First-principles data

* α-cristobalite SiO2(101) with 4.9 single silanols per nm², C atom (in C6H16O4V; bonded to H, O and 2 C; one of 2 alike) of the adsorbed product of the step O-VO(OiPr)2* + H2O → O-V(OH)2(OiPr)2* (earlier: VO(OiPr)3 binds at O-H and loses OiPr as iPrOH), coverage 0.61 per nm²: r2SCAN on r2SCAN+rVV10 geometries (remark: the product may have lower forms) Bader effective charge of carbon in the ground state 0.51 e, Bader charge on core-ionised C, counting the hole's positive charge -0.58 e, Bader electrons gained by the adsorbate upon core-hole creation (overestimates the charge transfer) 0.14, range of initial-state C 1s core-level shifts among like atoms (max − min) 0.08 eV
* hydroxyl-covered monoclinic HfO2(-111) with OH densities of 2.3 nm⁻² (terminal) and 2.3 nm⁻² (bridging), C atom (in C5CrO5; bonded to O and Cr; C-O 1.14 Å, C-Cr 1.93 Å; one of 4 alike) of the adsorbed product of the step Cr(CO)6 → Cr(CO)5* + CO, adsorbate coverage of 0.76 per nm²: r2SCAN on r2SCAN+rVV10 geometries (remark: the product may have lower forms; less sure, as electrons probably drifted into a level that the hole pulls down) Bader charge on core-ionised C, counting the hole's positive charge 0.43 e, Bader electrons gained by the adsorbate upon core-hole creation (overestimates the charge transfer) 0.15